First-principles data

We ran ΔSCF with r²SCAN on hBN with substitutional C at the B(0,0), B(0,1), B(0,2), B(1,2), N(-1,-1), N(0,-1), N(0,0) and N(0,1) sites and found that its triplet level above the ground state is 0.645 eV.
We ran r2SCAN meta-GGA on LiMgAlF6 in R3, rhombohedral and found that its net spin moment is 0.00 μB/atom.
We ran DFT (PBE) on the (311) surface of Al and found that its specific surface energy is 0.98 J/m². Experimentally, Al (Fm-3m) has a mean surface energy of 0.98 J/m² (crystal-vapor).
When scheelite-type NaTcO4 in I41/a is calculated with HSE06 hybrid DFT, the calculated band gap Eg is 4.21 eV.
When LiIO2Cl2 in Cmcm, orthorhombic is calculated with r2SCAN meta-GGA, the formation energy is -0.84 eV per atom.
When Ca3NdNi4 in P-6m2 is calculated with r2SCAN meta-GGA, the Wulff shape elongation is 1, the flatness of the Wulff polyhedron is 2.17, the percentage of total facet area from the dominant form in the equilibrium morphology is 43 %, the Wulff-averaged surface energy is 0.73 J/m², the E_f of a 5 nm nanoparticle is 0.002 eV per atom and the sphericity of the Wulff shape is 0.85.
We ran our DFT code (r²SCAN) on AlSb, doped with 10^18.7 cm⁻³ Sn, grown at 525 °C with anion share 0.4 and found that its base-10 logarithm of the hole concentration per cm³ is 17.58 and its supersaturation of the dopant is 0.0875 eV.
We ran r²SCAN+rVV10 on Hg2CrO4 in P2/c, monoclinic and found that its volume is 17.5 Å^3/atom.
When RbN3 in R-3m is calculated with r2SCAN meta-GGA, the net spin moment is 0.00 μB/atom.
When InAlO3 in P6_3/mmc, hexagonal is calculated with r2SCAN meta-GGA, the volumetric mass density is 5.80 g cm⁻³, the energy relative to competing phases is 32 meV/atom and the cohesive energy is 5.45 eV per atom.
When the (110) surface of GaSb is calculated with r²SCAN+rVV10, the specific surface energy is 0.69 J/m².
When CdS on Ga3InAs4 at +0.8% strain, anion first is calculated with VASP (LAK) (remark: positive if it keeps its carrier in the second material), the valence-band offset ΔEv is 0.999 eV and the CB offset is 0.121 eV.
We ran r2SCAN meta-GGA on the (0001) surface of CsAu3Sn4 in P-3m1 and found that its specific surface energy is 0.33 J/m².
We ran HSE06 hybrid DFT on Y2AsO2 in Cmce and found that its calculated direct gap Eg^dir is 1.65 eV.
When the (001) surface of RbLiO in P4/nmm, tetragonal (atoms: as cut) is calculated with r²SCAN+rVV10, the E_vac − E_VBM (semilocal DFT) is 1.40 eV and the CBM depth below vacuum (semi-local functional) is -2.29 eV.
We ran VASP (PBEsol, Makov-Payne) on silicon-doped AlGaN alloy (89.5% Al, doping level 10^17.5 cm^-3, growth conditions T = 1300 °C and Δμ(N) = −1 eV) and found that its base-10 logarithm of the conduction-band electron density in cm⁻³ is 17.28, its base-10 logarithm of the number of fixed negative charges per cubic centimeter is 16.7 and its donor chemical potential relative to saturation is -0.936 eV.
We ran r²SCAN+rVV10 on HoScBr2Cl4 in F222 (remark: 4f levels left out) and found that its calculated band gap Eg is 3.53 eV.
We ran RPBE on the (0001) surface of Pt3Cd2Ge in R-3m and found that its DFT (RPBE) adsorption energy for H* is -0.13 eV, its CH3 adsorption energy (RPBE) is 0.76 eV and its relative adsorption energy Ead(H) − Ead(CH3) at the RPBE level is -0.89 eV.
We ran r2SCAN meta-GGA on SnRu6Mo12Se24 in P-1, triclinic and found that its net spin moment is 0.00 μB/atom.
When Ca2LaVO6 in Cmc2_1, orthorhombic is calculated with HSE06 hybrid DFT, the calculated band gap Eg is 4.05 eV.
We ran r2SCAN meta-GGA on the (010) surface of Ba5Pd3H2 in C2/m, monoclinic and found that its work function is 2.23 eV.
When Rb2ScInO4 in C2/m, monoclinic is calculated with HSE06 hybrid DFT, the calculated band gap Eg is 4.37 eV.
When TiVS4 in C2/m is calculated with r²SCAN+rVV10 (remark: the magnetic order is undecided), the net spin moment is 0.17 μB/atom.
We ran r²SCAN, against HSE06's band edges on H at an interstitial site in AcCuSe2 in P2_1/c, monoclinic and found that its donor ionisation energy (EC − ED) is 1.33 eV, its interstitial hydrogen acceptor energy EA − EV is 0.70 eV and its deepest defect level measured from the nearest band edge is 0.70 eV.